Simulation summary

Calculations on rock-salt-structured MgO with Mg-site Be substitution (5 in 16 f.u.) (one quasi-random cell, stress-free, space group P1, pseudocubic axes a ≤ b ≤ c, single domain at 0 K and fixed strain) with PBEsol (remark: the same calculation in r2SCAN+rVV10 missed its lab check; r2SCAN+rVV10 misses the rise in permittivity seen in real (Be,Mg)O films) yield a min. principal dielectric constant (static) of 10.2, an intermediate principal component of the diagonalized static dielectric tensor of 10.9 and a largest principal component of the total (electronic + ionic) static dielectric tensor of 13.2. With LDA, we obtain for Hf-substituted perovskite SrTiO$_3$ (1 Hf on Ti sites per 4 formula units) ((001) film at +3% biaxial strain, space group P2, pseudocubic axes a ≤ b, single domain at 0 K and fixed strain) (remark: the same calculation in r2SCAN+rVV10 missed its lab check; a very soft mode makes the permittivity uncertain normal to the film; for one orientation of the dopants; the cell is polar, so this may be a frozen ferroelectric's response; its symmetry isn't settled; omits the quantum motion that keeps real SrTiO3 non-polar) a min. principal dielectric constant (static) of 41.4, an intermediate principal component of the diagonalized static dielectric tensor of 56.0 and a largest principal component of the total (electronic + ionic) static dielectric tensor of 175. Calculations on perovskite SrTiO3 ((110) film clamped to the lattice of SrVO3, space group Imm2, pseudocubic axes a ≤ b, single domain at 0 K and fixed strain) with r2SCAN+rVV10 with PBEsol's Born charges and ε∞ (remark: this method missed its lab check; a very soft mode makes the permittivity uncertain normal to the film; functionals disagree over twofold along one direction; functionals disagree on whether it's polar; the cell is polar, so this may be a frozen ferroelectric's response; omits the quantum motion that keeps real SrTiO3 non-polar) yield a min. principal dielectric constant (static) of 115, an intermediate principal component of the diagonalized static dielectric tensor of 463 and a largest principal component of the total (electronic + ionic) static dielectric tensor of 1250. With LDA, we obtain for a (001) superlattice of rock-salt MgO and BeO (4 and 2 cation planes in turn, stress-free, space group Pmn21, pseudocubic axes a ≤ b, single domain at 0 K and fixed strain) (remark: not checked against measurements; the rock-salt cell is probably only metastable; r2SCAN+rVV10 misses the rise in permittivity seen in real (Be,Mg)O films) a min. principal dielectric constant (static) of 10.1, an intermediate principal component of the diagonalized static dielectric tensor of 10.5 and a largest principal component of the total (electronic + ionic) static dielectric tensor of 11.3. With PBEsol, we obtain for Ba-substituted perovskite SrTiO$_3$ (1 Ba on Sr sites per 4 formula units) ((111) film at 0% biaxial strain, space group Pm, pseudocubic axes a ≤ b ≤ c, single domain at 0 K and fixed strain) (remark: the same calculation in r2SCAN+rVV10 missed its lab check; for one orientation of the dopants; the cell is polar, so this may be a frozen ferroelectric's response; omits the quantum motion that keeps real SrTiO3 non-polar) a min. principal dielectric constant (static) of 90.9, an intermediate principal component of the diagonalized static dielectric tensor of 182 and a largest principal component of the total (electronic + ionic) static dielectric tensor of 251. With r2SCAN+rVV10 with PBEsol's Born charges and ε∞, we obtain for rutile TiO$_2$–ZrO$_2$ with (001) superlattice ordering (7 and 1 cation planes in turn, stress-free, space group Pmna, the ideal rutile cell's axes a ≤ b, single domain at 0 K and fixed strain) (remark: this method missed its lab check; undoped rutile TiO2 comes out much too soft) a min. principal dielectric constant (static) of 149, an intermediate principal component of the diagonalized static dielectric tensor of 155 and a largest principal component of the total (electronic + ionic) static dielectric tensor of 269. With PBEsol, we obtain for r-TiO$_2$ (rutile phase) ((110) film at -3% biaxial strain, space group Imma, the ideal rutile cell's axes a ≤ b, single domain at 0 K and fixed strain) (remark: the same calculation in r2SCAN+rVV10 missed its lab check; functionals give different space groups; undoped rutile TiO2 comes out much too soft) a min. principal dielectric constant (static) of 45.6, an intermediate principal component of the diagonalized static dielectric tensor of 65.1 and a largest principal component of the total (electronic + ionic) static dielectric tensor of 115. With PBEsol, we obtain for rutile TiO$_2$ with 1 Ti replaced by Hf in a supercell of 8 formula units ((110) film at 0% biaxial strain, space group C2/m, the ideal rutile cell's axes a ≤ b, single domain at 0 K and fixed strain) (remark: the same calculation in r2SCAN+rVV10 missed its lab check; for one orientation of the dopants; undoped rutile TiO2 comes out much too soft) a min. principal dielectric constant (static) of 152, an intermediate principal component of the diagonalized static dielectric tensor of 242 and a largest principal component of the total (electronic + ionic) static dielectric tensor of 338. With PBEsol, we obtain for rutile TiO2 with 2 In for Ti and 1 O vacancy in 8 formula units (lowest arrangement found, stress-free, space group Imm2, the ideal rutile cell's axes a ≤ b, single domain at 0 K and fixed strain) (remark: the same calculation in r2SCAN+rVV10 missed its lab check; undoped rutile TiO2 comes out much too soft) a min. principal dielectric constant (static) of 15.2, an intermediate principal component of the diagonalized static dielectric tensor of 33.5 and a largest principal component of the total (electronic + ionic) static dielectric tensor of 58.2. Calculations on rutile TiO$_2$–SiO$_2$ with (100) superlattice ordering (7 and 1 cation planes in turn, stress-free, space group P2/m, the ideal rutile cell's axes, single domain at 0 K and fixed strain) with LDA (remark: the same calculation in r2SCAN+rVV10 missed its lab check; undoped rutile TiO2 comes out much too soft) yield a min. principal dielectric constant (static) of 59.3, an intermediate principal component of the diagonalized static dielectric tensor of 88.6 and a largest principal component of the total (electronic + ionic) static dielectric tensor of 186. Calculations on perovskite SrTiO$_3$ with 2 Y substituting for Ti and 1 O vacancy per 8 formula units (lowest arrangement found, stress-free, space group P1, pseudocubic axes a ≤ b ≤ c, single domain at 0 K and fixed strain) with r2SCAN+rVV10 with PBEsol's Born charges and ε∞ (remark: this method missed its lab check; the cell is polar, so this may be a frozen ferroelectric's response; omits the quantum motion that keeps real SrTiO3 non-polar) yield a min. principal dielectric constant (static) of 24.7, an intermediate principal component of the diagonalized static dielectric tensor of 30.5 and a largest principal component of the total (electronic + ionic) static dielectric tensor of 35.2. Calculations on Gd-doped, O-deficient anatase TiO$_2$ (2 Gd_Ti + 1 V_O in 8 f.u.) (lowest arrangement found, stress-free, space group P1, the ideal anatase cell's axes a ≤ b, single domain at 0 K and fixed strain) with LDA (remark: the same calculation in r2SCAN+rVV10 missed its lab check; the anatase cell is probably only metastable; the anatase cell is partly reconstructed) yield a min. principal dielectric constant (static) of 21.2, an intermediate principal component of the diagonalized static dielectric tensor of 25.2 and a largest principal component of the total (electronic + ionic) static dielectric tensor of 31.0. With PBEsol, we obtain for perovskite-phase BiAlO$_3$ (stress-free, space group R3c, pseudocubic axes a ≤ b ≤ c, single domain at 0 K and fixed strain) (remark: not checked against measurements; the cell is polar, so this may be a frozen ferroelectric's response) a min. principal dielectric constant (static) of 34.2, an intermediate principal component of the diagonalized static dielectric tensor of 63.6 and a largest principal component of the total (electronic + ionic) static dielectric tensor of 63.6. With PBEsol, we obtain for rutile-type TiO$_2$ with 2 substitutional In on the Ti sublattice and 2 interstitial Li per 8-formula-unit cell (lowest arrangement found, stress-free, space group C2, the ideal rutile cell's axes a ≤ b, single domain at 0 K and fixed strain) (remark: the same calculation in r2SCAN+rVV10 missed its lab check; the cell is polar, so this may be a frozen ferroelectric's response; undoped rutile TiO2 comes out much too soft) a min. principal dielectric constant (static) of 21.9, an intermediate principal component of the diagonalized static dielectric tensor of 66.9 and a largest principal component of the total (electronic + ionic) static dielectric tensor of 96.9. Calculations on rutile TiO$_2$–ZrO$_2$ with (110) superlattice ordering (3 and 1 cation planes in turn, stress-free, space group P1, the ideal rutile cell's axes a ≤ b, single domain at 0 K and fixed strain) with LDA (remark: the same calculation in r2SCAN+rVV10 missed its lab check; the rutile cell can't hold a distortion that may lower it; functionals give different space groups; the cell is polar, so this may be a frozen ferroelectric's response; undoped rutile TiO2 comes out much too soft) yield a min. principal dielectric constant (static) of 54.6, an intermediate principal component of the diagonalized static dielectric tensor of 124 and a largest principal component of the total (electronic + ionic) static dielectric tensor of 294. Calculations on (Sc, F) co-substituted perovskite SrHfO$_3$ (1 Sc on Hf sites and 1 F on O sites per 8 formula units) (lowest arrangement found, stress-free, space group P1, pseudocubic axes a ≤ b ≤ c, single domain at 0 K and fixed strain) with PBEsol (remark: the same calculation in r2SCAN+rVV10 missed its lab check) yield a min. principal dielectric constant (static) of 25.0, an intermediate principal component of the diagonalized static dielectric tensor of 28.5 and a largest principal component of the total (electronic + ionic) static dielectric tensor of 29.7. With LDA, we obtain for rutile-type TiO$_2$ with 1 Al and 1 Ta substituted on the Ti sublattice per 8-formula-unit cell (lowest arrangement found, (110) film clamped to the lattice of RuO2, space group Cm, the ideal rutile cell's axes a ≤ b, single domain at 0 K and fixed strain) (remark: the same calculation in r2SCAN+rVV10 missed its lab check; for one orientation of the dopants; the cell is polar, so this may be a frozen ferroelectric's response; undoped rutile TiO2 comes out much too soft) a min. principal dielectric constant (static) of 91.2, an intermediate principal component of the diagonalized static dielectric tensor of 109 and a largest principal component of the total (electronic + ionic) static dielectric tensor of 156. Calculations on Be-doped rutile TiO$_2$ with 1 Be replacing Ti and 1 O vacancy per 8 formula units (lowest arrangement found, stress-free, space group P1, the ideal rutile cell's axes a ≤ b, single domain at 0 K and fixed strain) with LDA (remark: the same calculation in r2SCAN+rVV10 missed its lab check; the cell is polar, so this may be a frozen ferroelectric's response; undoped rutile TiO2 comes out much too soft) yield a min. principal dielectric constant (static) of 38.5, an intermediate principal component of the diagonalized static dielectric tensor of 48.9 and a largest principal component of the total (electronic + ionic) static dielectric tensor of 53.9. Calculations on (La, Sc) co-substituted perovskite SrTiO$_3$ (2 La on Sr sites and 2 Sc on Ti sites per 8 formula units) (one quasi-random cell, stress-free, space group Cc, pseudocubic axes a ≤ b ≤ c, single domain at 0 K and fixed strain) with LDA (remark: the same calculation in r2SCAN+rVV10 missed its lab check; the cell is polar, so this may be a frozen ferroelectric's response; its symmetry isn't settled; omits the quantum motion that keeps real SrTiO3 non-polar) yield a min. principal dielectric constant (static) of 75.1, an intermediate principal component of the diagonalized static dielectric tensor of 85.4 and a largest principal component of the total (electronic + ionic) static dielectric tensor of 98.6. Calculations on La-doped rutile TiO$_2$ with 2 La replacing Ti and 1 O vacancy per 8 formula units (lowest arrangement found, (001) film at -2% biaxial strain, space group P1, the ideal rutile cell's axes a ≤ b, single domain at 0 K and fixed strain) with PBEsol (remark: the same calculation in r2SCAN+rVV10 missed its lab check; the rutile cell is partly reconstructed; undoped rutile TiO2 comes out much too soft) yield a min. principal dielectric constant (static) of 14.6, an intermediate principal component of the diagonalized static dielectric tensor of 27.3 and a largest principal component of the total (electronic + ionic) static dielectric tensor of 28.3. Calculations on anatase-type TiO$_2$ doped with 2 Ti-site Y and 2 O-site F per 8 formula units (lowest arrangement found, stress-free, space group P-1, the ideal anatase cell's axes a ≤ b, single domain at 0 K and fixed strain) with PBEsol (remark: the same calculation in r2SCAN+rVV10 missed its lab check; the anatase cell is partly reconstructed) yield a min. principal dielectric constant (static) of 23.9, an intermediate principal component of the diagonalized static dielectric tensor of 39.2 and a largest principal component of the total (electronic + ionic) static dielectric tensor of 64.7. Calculations on rutile-type TiO$_2$ with 1 substitutional Al on the Ti sublattice and 1 interstitial H per 16-formula-unit cell (lowest arrangement found, stress-free, space group P1, the ideal rutile cell's axes a ≤ b, single domain at 0 K and fixed strain) with LDA (remark: the same calculation in r2SCAN+rVV10 missed its lab check; the rutile cell can't hold a distortion that may lower it; functionals disagree over twofold along one direction; undoped rutile TiO2 comes out much too soft) yield a min. principal dielectric constant (static) of 96.5, an intermediate principal component of the diagonalized static dielectric tensor of 121 and a largest principal component of the total (electronic + ionic) static dielectric tensor of 198. Calculations on perovskite SrTiO$_3$ with 1 Ga and 1 Ta both substituting for Ti per 8 formula units (lowest arrangement found, stress-free, space group R-3, pseudocubic axes a ≤ b ≤ c, single domain at 0 K and fixed strain) with LDA (remark: the same calculation in r2SCAN+rVV10 missed its lab check; a very soft mode makes the permittivity uncertain along one axis; functionals disagree over twofold along one direction; functionals disagree on whether it's polar; omits the quantum motion that keeps real SrTiO3 non-polar) yield a min. principal dielectric constant (static) of 310, an intermediate principal component of the diagonalized static dielectric tensor of 310 and a largest principal component of the total (electronic + ionic) static dielectric tensor of 1040. With r2SCAN+rVV10 with PBEsol's Born charges and ε∞, we obtain for perovskite-phase LaAlO$_3$ ((110) film at -2% biaxial strain, space group Imma, pseudocubic axes a ≤ b, single domain at 0 K and fixed strain) (remark: not checked against measurements) a min. principal dielectric constant (static) of 21.6, an intermediate principal component of the diagonalized static dielectric tensor of 22.8 and a largest principal component of the total (electronic + ionic) static dielectric tensor of 24.5. Calculations on (Y, Al) co-substituted perovskite SrTiO$_3$ (1 Y on Sr sites and 1 Al on Ti sites per 8 formula units) (one quasi-random cell, stress-free, space group P1, pseudocubic axes a ≤ b ≤ c, single domain at 0 K and fixed strain) with r2SCAN+rVV10 with PBEsol's Born charges and ε∞ (remark: this method missed its lab check; the cell is polar, so this may be a frozen ferroelectric's response; omits the quantum motion that keeps real SrTiO3 non-polar) yield a min. principal dielectric constant (static) of 86.5, an intermediate principal component of the diagonalized static dielectric tensor of 115 and a largest principal component of the total (electronic + ionic) static dielectric tensor of 233. Calculations on rutile TiO2 with 1 Mg for Ti and 1 O vacancy in 8 formula units (lowest arrangement found, (110) film at -2% biaxial strain, space group Cm, the ideal rutile cell's axes a ≤ b, single domain at 0 K and fixed strain) with r2SCAN+rVV10 with PBEsol's Born charges and ε∞ (remark: this method missed its lab check; for one orientation of the dopants; the cell is polar, so this may be a frozen ferroelectric's response; undoped rutile TiO2 comes out much too soft) yield a min. principal dielectric constant (static) of 30.2, an intermediate principal component of the diagonalized static dielectric tensor of 40.4 and a largest principal component of the total (electronic + ionic) static dielectric tensor of 68.4. With r2SCAN+rVV10 with PBEsol's Born charges and ε∞, we obtain for Sc-doped rutile TiO$_2$ with 2 Sc replacing Ti and 1 O vacancy per 8 formula units (lowest arrangement found, (110) film clamped to the lattice of IrO2, space group Imm2, the ideal rutile cell's axes a ≤ b, single domain at 0 K and fixed strain) (remark: this method missed its lab check; for one orientation of the dopants; undoped rutile TiO2 comes out much too soft) a min. principal dielectric constant (static) of 18.8, an intermediate principal component of the diagonalized static dielectric tensor of 40.4 and a largest principal component of the total (electronic + ionic) static dielectric tensor of 54.2. Calculations on anatase-type TiO$_2$ with Ti-site co-doping by 1 La and 1 Sb per 8 formula units (lowest arrangement found, stress-free, space group P1, the ideal anatase cell's axes a ≤ b, single domain at 0 K and fixed strain) with PBEsol (remark: the same calculation in r2SCAN+rVV10 missed its lab check; the cell is polar, so this may be a frozen ferroelectric's response) yield a min. principal dielectric constant (static) of 19.9, an intermediate principal component of the diagonalized static dielectric tensor of 27.1 and a largest principal component of the total (electronic + ionic) static dielectric tensor of 72.9. With PBEsol, we obtain for rutile-type TiO$_2$ with 1 Ga and 1 Ta substituted on the Ti sublattice per 16-formula-unit cell (lowest arrangement found, stress-free, space group Fmmm, the ideal rutile cell's axes a ≤ b, single domain at 0 K and fixed strain) (remark: the same calculation in r2SCAN+rVV10 missed its lab check; a very soft mode makes the permittivity uncertain along one axis; functionals disagree over twofold along one direction; its symmetry isn't settled; undoped rutile TiO2 comes out much too soft) a min. principal dielectric constant (static) of 700, an intermediate principal component of the diagonalized static dielectric tensor of 1950 and a lower bound on the highest principal static permittivity of 1700. With LDA, we obtain for Al-doped rutile TiO$_2$ with 2 Al replacing Ti and 1 O vacancy per 16 formula units (lowest arrangement found, (101) film at +1% biaxial strain, space group P1, the ideal rutile cell's axes, single domain at 0 K and fixed strain) (remark: the same calculation in r2SCAN+rVV10 missed its lab check; the rutile cell can't hold a distortion that may lower it; a very soft mode makes the permittivity uncertain normal to the film; functionals disagree over twofold along one direction; for one orientation of the dopants; the cell is polar, so this may be a frozen ferroelectric's response; undoped rutile TiO2 comes out much too soft) a min. principal dielectric constant (static) of 66.1, an intermediate principal component of the diagonalized static dielectric tensor of 157 and a largest principal component of the total (electronic + ionic) static dielectric tensor of 1240. Calculations on (Nd, F) co-doped rutile TiO$_2$ with 1 Nd replacing Ti and 1 F replacing O in 8 formula units (lowest arrangement found, stress-free, space group P1, the ideal rutile cell's axes a ≤ b, single domain at 0 K and fixed strain) with LDA (remark: the same calculation in r2SCAN+rVV10 missed its lab check; the rutile cell is partly reconstructed; the cell is polar, so this may be a frozen ferroelectric's response; undoped rutile TiO2 comes out much too soft) yield a min. principal dielectric constant (static) of 14.1, an intermediate principal component of the diagonalized static dielectric tensor of 43.1 and a largest principal component of the total (electronic + ionic) static dielectric tensor of 46.7. With r2SCAN+rVV10 with PBEsol's Born charges and ε∞, we obtain for perovskite BaTiO$_3$ with 2 Ta substituting for Ti and 1 Ba vacancy per 8 formula units (lowest arrangement found, stress-free, space group Cm, pseudocubic axes a ≤ b ≤ c, single domain at 0 K and fixed strain) (remark: this method missed its lab check; the cell is polar, so this may be a frozen ferroelectric's response) a min. principal dielectric constant (static) of 54.0, an intermediate principal component of the diagonalized static dielectric tensor of 108 and a largest principal component of the total (electronic + ionic) static dielectric tensor of 114.